First-principles data

Calculations on the reaction HfCp(NMe2)3 → C11H22HfN3* + H* (by C-H scission; HfCp(NMe2)3 = (cyclopentadienyl)tris(dimethylamido)hafnium) at a full inhibitor layer of benzenethiol (bound by PhSH → C6H5S* + ½ H2; 1.9 per nm²) on bare Ru(0001) (1.57 nm² cell, gas at 10 Pa) with transition-state theory on rev-vdW-DF2//r2SCAN+rVV10 (remark: not checked against measurements; the inhibitors move aside, over an unknown barrier; with estimated vibrations) yield a kB T² d ln k/dT for the reaction from the adsorbed state at 250 °C of 1.06 eV, a base-10 logarithm of the unimolecular rate constant from the adsorbed state in s⁻¹ at 250 °C of -1.9, a log10 of the back-reaction rate constant in s⁻¹ at 250 °C of 7.2 and a log10 of the reaction probability at 250 °C of -14.7.
Calculations on (cyclopentadienyl)trimethoxohafnium adsorbed on bare TaN(100), cubic phase, distorted (1.54 nm² of surface per supercell) with r2SCAN+rVV10 (remark: the ideal slab's distortion is peculiar to this cell) yield a shortest adsorbate–surface Hf–N distance (Hf of the adsorbate, N of the surface) of 2.22 Å, a shortest adsorbate–surface O–Ta distance (O of the adsorbate, Ta of the surface) of 2.10 Å, a Δd_max(Hf–O)/d0 upon adsorption of 18 % and a Bader net charge of the adsorbate of -0.60 e.
Calculations on the reaction ZrCp(NMe2)3 → C11H22N3Zr* + H* (by C-H scission; ZrCp(NMe2)3 = (cyclopentadienyl)tris(dimethylamido)zirconium) at a full inhibitor layer of (dimethylamino)trimethylsilane (bound by SiMe3(NMe2) → SiC5H14N* + ½ H2; 2.0 per nm²) on W(110) (clean surface) (supercell area 1.48 nm², p_gas = 10 Pa) with transition-state theory on r2SCAN+rVV10 (remark: not checked against measurements; a product has no bond to the surface, and might desorb; with estimated vibrations) yield a log10 of the back-reaction rate constant in s⁻¹ at 250 °C of 7.0.
Calculations on the reaction C2H3O2* + N2H4 → AcOH + NHNH2* at a full inhibitor layer of acetic acid (bound by AcOH + OH* → C2H3O2* + H2O; 0.7 per nm²) on methylated amorphous SiO2 (a model of SiOCH), with 2.8 Si-CH3 and 1.4 OH per nm² (1.45 nm² cell, gas at 10 Pa) with transition-state theory on rev-vdW-DF2//r2SCAN+rVV10 (remark: r2SCAN+rVV10 missed its lab check on layers' densities and losses; a higher saddle may lie on the way; one patch of a glass that a learned potential made; the slab may have a lower form) yield a log10 of the net rate per site in s⁻¹ at 150 °C, ignoring competing reactions of -2.8, a log10 of the net rate per site in s⁻¹ at 250 °C, ignoring competing reactions of -2.3, a log10 of the net rate per site in s⁻¹ at 350 °C, ignoring competing reactions of -2.0 and a log10 of the net rate per site in s⁻¹ at 450 °C, ignoring competing reactions of -1.7.
With ωB97M-V//r2SCAN+rVV10, we obtain for HfCl4 adsorbed on a full inhibitor layer of octylphosphonic acid (bound by OctPO3H2 + NH2* → PC8H18O3* + NH3; 4.3 per nm²) on a-Si3N4 with 4.3 NH2/nm² and 4.3 NH/nm² (1.16 nm² of surface per supercell) (remark: not checked against measurements; one patch of a glass that a learned potential made; the slab has a lower form) a molecular adsorption energy (negative if bound) of -0.55 eV.
Calculations on the reaction HfCl4 → HfCl3* + Cl* at a full inhibitor layer of butanethiol (bound by BuSH → C4H9S* + ½ H2; 5.0 per nm²), less one molecule per cell, on Mo(110)-(2×1)-O (0.5 ML, threefold hollow sites) (supercell area 1.82 nm², p_gas = 10 Pa) with transition-state theory on rev-vdW-DF2//r2SCAN+rVV10 (remark: not checked against measurements; from a constrained structure, not a true saddle; the inhibitors move aside, over an unknown barrier; the product can fall back, so it assumes a further step that takes 1 s; the reference layer relaxed to a lower form; the top may be a constrained point on the way into the layer; with estimated vibrations) yield a log10 of the net rate per site in s⁻¹ at 150 °C, ignoring competing reactions of -6.8, a log10 of the net rate per site in s⁻¹ at 250 °C, ignoring competing reactions of -8.1 and a log10 of the net rate per site in s⁻¹ at 350 °C, ignoring competing reactions of -8.9.
With optB88-vdW//r2SCAN+rVV10, we obtain for MoO2Cl2 adsorbed on a full inhibitor layer of aniline (bound by aniline → aniline*; 1.3 per nm²), less one molecule per cell, on bare Ir(111) (1.59 nm² cell) (remark: not checked against measurements; a better pose may have been missed) a molecular adsorption energy (negative if bound) of -2.09 eV.
With transition-state theory on optB88-vdW//r2SCAN+rVV10, we obtain for the reaction HfCl4 → HfCl3* + Cl* at a full inhibitor layer of (dimethylamino)trimethylsilane (bound by SiMe3(NMe2) → SiC5H14N* + ½ H2; 2.0 per nm²) on Rh(111) (clean surface) (supercell area 0.99 nm², p_gas = 10 Pa) (remark: not checked against measurements; from a constrained structure, not a true saddle; its electronic state is in doubt; r2SCAN+rVV10's magnetism here may be an artefact; the inhibitors move aside, over an unknown barrier; the product can fall back, so it assumes a further step that takes 1 s; the rate leaves out the wait in a deeper state, so may be far too fast; the top may be a constrained point on the way into the layer; with estimated vibrations) a log10 of the net rate per site in s⁻¹ at 150 °C, ignoring competing reactions of -1.1, a log10 of the net rate per site in s⁻¹ at 250 °C, ignoring competing reactions of -3.3 and a log10 of the net rate per site in s⁻¹ at 350 °C, ignoring competing reactions of -4.8.
With r2SCAN+rVV10, we obtain for the reaction MoO2Cl2 → MoO2Cl* + Cl* at a full inhibitor layer of 1,3-diisopropylimidazol-2-ylidene (bound by IiPr → C9H15N2* + ½ H2; 1.7 per nm²), less one molecule per cell, on bare TiN(100) surface (1.78 nm² of surface per supercell) (remark: its electronic state is in doubt) a net Bader charge of the reacting Ti atom at the TS of 1.86 e, a net Bader charge of the reacting Mo atom at the TS of 1.64 e and a net Bader charge of the reacting Cl atom at the TS of -0.75 e.
With transition-state theory on r2SCAN+rVV10, we obtain for the reaction MoCl5 → MoCl4* + Cl* at a full inhibitor layer of 3-hexyne (bound by hexyne + H* → C6H11*; 2.7 per nm²), less one molecule per cell, on amorphous WO3 slab with a surface OH density of 4.1 per nm², modeling the native oxide on tungsten (supercell area 1.46 nm², p_gas = 10 Pa) (remark: not checked against measurements; one patch of a glass that a learned potential made; with estimated vibrations) a log10 of the forward prefactor in s⁻¹ at 400 °C, with the adsorbed state as the initial state of 13.2 and a base-10 logarithm of the unimolecular rate constant from the adsorbed state in s⁻¹ at 400 °C of 6.4.
With transition-state theory on optB88-vdW//r2SCAN+rVV10, we obtain for the reaction [C2H5O]* + Hf(NEtMe)4 → NEtMe* + [C2H5O]Hf(NEtMe)3 (Hf(NEtMe)4 = tetrakis(ethylmethylamido)hafnium) at a full inhibitor layer of ethanol (bound by EtOH + OH* → C2H5O* + H2O; 5.9 per nm²) on amorphous HfO2 with 6.7 OH per nm² (1.19 nm² cell, gas at 10 Pa) (remark: not checked against measurements; crowded by its periodic images; from a constrained structure, not a true saddle; one patch of a glass that a learned potential made; with estimated vibrations) a kB T² d ln k/dT for the reaction from the adsorbed state at 250 °C of 2.96 eV and a base-10 logarithm of the unimolecular rate constant from the adsorbed state in s⁻¹ at 250 °C of -19.1.
With RPBE//r2SCAN+rVV10, we obtain for the reaction hexyne → C6H9* + H* (by C-H scission; hexyne = 3-hexyne) on disordered RuO2 layer on Ru(0001), with 3.8 OH per nm² (a model of ruthenium's native oxide) (1.57 nm² cell) (remark: not checked against measurements; its electronic state is in doubt; one patch of a glass that a learned potential made) an energy of the adsorbed products relative to the separated reactants of 0.93 eV.
With transition-state theory on HSE06-D3(BJ)//r2SCAN+rVV10, we obtain for diethylzinc adsorbed on a full inhibitor layer of (dimethylamino)trimethylsilane (bound by SiMe3(NMe2) + H* → SiC3H9* + C2H7N; 2.7 per nm²) on amorphous Al2O3 with 7.2 OH per nm² (1.11 nm² cell, gas at 10 Pa) (remark: not checked against measurements; one patch of a glass that a learned potential made; the slab has a lower form; with estimated vibrations) a common logarithm of the fraction of sites occupied by the intact molecule at equilibrium at 250 °C, disregarding reactions of -6.1.
With optB88-vdW//r2SCAN+rVV10, we obtain for the reaction Ge-H* + SiH3Cl → Ge-SiH3* + HCl on Si0.5Ge0.5(100)-(2×1), with one H on each dimer atom (1.22 nm² cell) (remark: r2SCAN+rVV10 missed its lab check on barriers; one random arrangement of the alloy) an activation barrier from the adsorbed state of 1.58 eV and a transition-state energy referenced to the reactants at infinite separation of 1.23 eV.
Calculations on the reaction Si-H* + NiCp2 → Si-Ni(C5H5)* + CpH (NiCp2 = bis(cyclopentadienyl)nickel) on Si(100)-(2×1) with H-Si-Si-H surface dimers (one H per dimer atom) (1.18 nm² of surface per supercell) with HSE06-D3(BJ)//r2SCAN+rVV10 (remark: not checked against measurements) yield an energy of the adsorbed products relative to the separated reactants of 0.33 eV and an E(separated products) − E(separated reactants) of 0.30 eV.
Calculations on the reaction Ru(EtCp)(NC4H4) → Ru(EtCp)* + NC4H4* (Ru(EtCp)(NC4H4) = (ethylcyclopentadienyl)(pyrrolyl)ruthenium) at a full inhibitor layer of aniline (bound by aniline → C6H6N* + ½ H2; 5.4 per nm²), less one molecule per cell, on Cu(111) (clean surface) (1.48 nm² of surface per supercell) with r2SCAN+rVV10 (remark: not checked against measurements; a surface atom is drawn up, over an unknown barrier) yield an energy of the adsorbed products relative to the separated reactants of 1.12 eV.
With r2SCAN+rVV10, we obtain for (cyclopentadienyl)tris(dimethylamido)hafnium adsorbed on hydroxylated (0001) face of hexagonal wurtzite ZnO with OH in bridging positions at 5.6 groups per nm² (1.08 nm² of surface per supercell) (remark: not checked against measurements; a lower, reacted state exists; includes a rearrangement of the surface; the adsorbed molecule has a nearly broken bond; the polar slab has an unscreened field) a molecular adsorption energy (negative if bound) of -2.30 eV.
Calculations on the reaction C2H5O* → C2H5* + O* at a full inhibitor layer of ethanol (bound by EtOH → C2H5O* + H*; 5.1 per nm²) on bare C54-TiSi2(001) (1.57 nm² cell) with rev-vdW-DF2//r2SCAN+rVV10 (remark: r2SCAN+rVV10 missed its lab check on layers' densities and losses; a lower path may exist; other bonds change too; the slab has a lower form) yield an energy barrier of 1.68 eV.
With transition-state theory on r2SCAN+rVV10, we obtain for the reaction Hf(NMe2)4 → C8H23HfN4* + H* (by C-H scission; Hf(NMe2)4 = tetrakis(dimethylamido)hafnium) at a full inhibitor layer of butanal (bound by butanal → C4H7O* + ½ H2; 6.1 per nm²) on Co(0001) (clean surface) (supercell area 1.47 nm², p_gas = 10 Pa) (remark: not checked against measurements; a structure isn't fully relaxed; from a constrained structure, not a true saddle; the final products' energy is unknown; the inhibitors move aside, over an unknown barrier; with estimated vibrations) a log10 of the net rate per site in s⁻¹ at 150 °C, ignoring competing reactions of -64.1, a log10 of the net rate per site in s⁻¹ at 250 °C, ignoring competing reactions of -52.9 and a log10 of the net rate per site in s⁻¹ at 350 °C, ignoring competing reactions of -45.2.
With transition-state theory on HSE06-D3(BJ)//r2SCAN+rVV10, we obtain for the reaction [C2H3O2]* + MoO2Cl2 → Cl* + [C2H3O2]MoO2Cl* at a full inhibitor layer of acetic acid (bound by AcOH + OH* → C2H3O2* + H2O; 4.1 per nm²) on amorphous MoO3 slab with a surface OH density of 4.1 per nm², modeling the native oxide on molybdenum (supercell area 1.46 nm², p_gas = 10 Pa) (remark: not checked against measurements; a structure isn't fully relaxed; from a constrained structure, not a true saddle; one patch of a glass that a learned potential made; the product can fall back, so it assumes a further step that takes 1 s; the reference layer relaxed to a lower form; with estimated vibrations) a log10 of the net rate per site in s⁻¹ at 250 °C, ignoring competing reactions of -6.4, a log10 of the net rate per site in s⁻¹ at 400 °C, ignoring competing reactions of -8.1 and a log10 of the net rate per site in s⁻¹ at 550 °C, ignoring competing reactions of -9.2.
With transition-state theory on rev-vdW-DF2//r2SCAN+rVV10, we obtain for the reaction Mo(MeCp)(CO)(NO)* + H2 → Mo(MeCp)(CO)(NO)(H2) (which leaves the surface) on AlN(0001), with NH2 on three in four of the top Al atoms and NH3 on the rest, carrying the product of Mo(MeCp)(CO)2(NO) → Mo(MeCp)(CO)(NO)* + CO (1.00 nm² cell, gas at 10 Pa) (remark: not checked against measurements; the polar slab has an unscreened field) a kB T² d ln k/dT for the reaction from the adsorbed state at 250 °C of 0.85 eV, a base-10 logarithm of the unimolecular rate constant from the adsorbed state in s⁻¹ at 250 °C of 3.0, a log10 of the back-reaction rate constant in s⁻¹ at 250 °C of 5.3 and a log10 of the reaction probability at 250 °C of -9.4.